We ran SOGGA11 on Pb5Sn2Se7 (Immm) (Immm order with 48% unlike pairs) and found that its relative energy taking the Immm atomic ordering with 43% unlike-species pairs as zero is 0.733 meV/atom.